- monolayer In2S3 in the α-In2Se3 structure, at -1% biaxial strain, in a form with sixfold metals and the middle anion centred (AbCaB), on the polar form's lattice: HSE06 on r2SCAN+rVV10 geometries (remark: not checked against measurements) ΔE relative to the polar phase 86.25 meV per 5-atom cell
- an α-In2Se3-type monolayer of Ga2S3, at +2% biaxial strain, in a form that is polar, but stacked as AbBaC, on the polar form's lattice: r2SCAN (remark: not checked against measurements) ΔE relative to the polar phase 3.57 meV per 5-atom cell
- single-layer In2Se3 (α-In2Se3 prototype), lowest form kept from a search in a 3×1 cell, on the polar form's lattice, space group P1: r2SCAN+rVV10 (remark: not checked against measurements; only roughly relaxed, and may have returned to the polar or another known form) ΔE relative to the polar phase 0 meV per 5-atom cell, magnitude of the electrostatic potential step across it 0.100 V, thickness from atomic positions (z_max − z_min) 6.45 Å